Simulation summary

According to DFT (LDA), rutile TiO2 ((101) film strained 50% of the way to the lattice of IrO2, space group P21/c, the ideal rutile cell's axes) (remark: the same calculation in r2SCAN+rVV10 missed its lab check; r2SCAN+rVV10 missed a lab check of how strain shifts anatase's soft mode; undoped rutile TiO2 comes out much too soft) has a frequency of the soft mode polarized along a of 127 cm^-1, an ω_soft (E ∥ b) of 143 cm^-1, a frequency of the c-polarised soft phonon of 127 cm^-1, a fractional soft-mode contribution to ε_ion along a of 0.76, a ratio of the soft-mode dielectric strength to the ionic permittivity along b of 0.96 and a c-axis soft-mode contribution normalized to the c-axis ionic dielectric constant of 0.26.
At the transition-state theory on ωB97M-V//PBE0-D3(BJ) level, the gas-phase reaction SnH3(hmds) → SnH2 + SiMe3(NHSiMe3) (hmds: bis(trimethylsilyl)amido) (remark: not checked against measurements) shows a log10 of the HPL rate constant k∞ in s⁻¹ at 200 °C of -9.6, a log10 of the HPL rate constant k∞ in s⁻¹ at 300 °C of -5.6 and a log10 of the HPL rate constant k∞ in s⁻¹ at 400 °C of -2.8.
According to scalar-relativistic Hartree-Fock, the isolated neutral V–Re diatomic system (lowest-energy state found, with respect to the isolated atoms) (remark: not checked against measurements) has an interatomic potential energy U(r) at r = 0.7 Å of 670.9 eV, an interatomic potential energy U(r) at r = 0.8 Å of 379.3 eV and an interatomic potential energy U(r) at r = 0.9 Å of 219.8 eV.
According to rev-vdW-DF2, CCH2CH2CCCHCHC adsorbed on Ir(111) with an O precoverage of 5.8 nm⁻² (surface cell area 1.03 nm²) (remark: the layer rearranges into a higher form than its reference, and a lower one may exist) has a nearest-neighbour C_ads–Ir_surf distance of 1.98 angstrom and a largest C-C bond length inside the adsorbate of 1.54 angstrom.
At the PBEsol ΔSCF on r2SCAN geometries level, a Pt atom (bonded to 9 Pt at 2.75 to 2.85 Å and 1 Zr at 2.77 Å; in the electrode's outer plane) in a stack of amorphous ZrO2 MIM capacitor with Pt(111) electrodes (remark: atoms' shifts narrowly missed their lab check; one small model of the interface) shows a XPS binding-energy shift of Pt 4f referenced to the average line in the electrode's interior of -0.15 eV, an initial-state Pt 4f CLS (vs. electrode interior average) of -0.46 eV and a final-state term of ΔEB(Pt 4f) relative to the mean EB in the electrode interior of 0.31 eV.
At the transition-state theory on r2SCAN+rVV10 level, the reaction AsH3 → AsH2* + H* (with the H going to the surface's N or O, opening one of the surface's Si-N bonds) on NH2/OH/NH-terminated amorphous Si2N2O (1.7, 3.4 and 3.4 groups/nm², respectively) (lateral cell area 1.18 nm², under 10 Pa of gas) (remark: this method missed its lab check on sticking probabilities; its edge-sharing tetrahedra may be unusually reactive; one patch of a glass that a learned potential made; the product can fall back, so it assumes a further step that takes 1 s; the slab has a lower form) shows a common logarithm of the net per-site reaction rate in s⁻¹ at 150 °C, competition from other reactions ignored of -18.0, a common logarithm of the net per-site reaction rate in s⁻¹ at 250 °C, competition from other reactions ignored of -14.4, a common logarithm of the net per-site reaction rate in s⁻¹ at 350 °C, competition from other reactions ignored of -12.2 and a common logarithm of the net per-site reaction rate in s⁻¹ at 450 °C, competition from other reactions ignored of -11.8.
According to rev-vdW-DF2, the reaction SiH2CH3* → SiHCH3* + H* on Si-terminated CoSi2(111) (remark: this method missed its lab check) has a forward barrier Ea,fwd, referenced to the adsorbed reactant of 0.13 eV.
According to r2SCAN with HSE06 band edges, a Mo interstitial defect (Mo_i) in tetragonal perovskite barium titanate (growth conditions chosen to minimise the dopant's formation energy, Mo chemical potential 0 eV referenced to the element) (remark: the perfect host is probably unstable at 0 K; a lower state may be missing; not checked against measurements) has an E_form at the VBM (q = +5) of -6.12 eV, an E_form at the VBM (q = +4) of -4.25 eV, an E_form at the VBM (q = +3) of -2.08 eV, an E_form at the VBM (q = +2) of 0.31 eV, an E_form at the VBM (q = +1) of 3.11 eV and an energy of defect formation with the Fermi level at the gap centre of 2.14 eV.
At the r2SCAN+rVV10 level, the reaction Mo(CO)6 → Mo(CO)5* + CO on a-HfO2 slab with 6.7 surface OH per nm² (1.19 nm² supercell) (remark: not checked against measurements; one patch of a glass that a learned potential made) shows a reaction energy to the adsorbed products, relative to the separated reactants of -0.31 eV, an overall energy change of reaction from isolated reactants to isolated products of 0.05 eV and an E_des of the gaseous product of 0.36 eV.
At the r2SCAN with semicore states level, an O atom (bonded to 2 In and 2 Ga at 1.90 to 2.46 Å) in a-In-Ga-O (cation ratio In:Ga = 2:1) (pristine structure from quench run 2) (remark: such values missed their lab check; a learned potential made the glass) shows an oxygen-17 quadrupolar coupling C_Q of -3.92 MHz.
According to LC-ωPBE-D3(BJ)/SMD//B3LYP-D4, the aqueous etch step in which H2O cleaves the Ge-Ge bond of Ge(GeH3)(SiH3)(OH)-GeH3 (cluster model of SiGe) (+3 explicit H2O, pure H2O, direct, no adduct) (remark: this method missed its lab check; ωB97M-V's barriers for Ge and SiGe are far above those from measured etch rates) has an activation free energy at 25 °C (largest rise from the reactants or any earlier minimum) of 158.0 kJ/mol and a log10 of the reaction rate per bond in 1/s from the Eyring equation for pure water at 25 °C of -14.9.
At the PBE0-D3(BJ)//ωB97X-D3(BJ) level, the gas-phase ion-pair formation e⁻ + SiMe2F2 → SiMe2F⁺ + F⁻ + e⁻ (remark: not checked against measurements) shows a thermochemical onset at 0 K of 10.33 eV.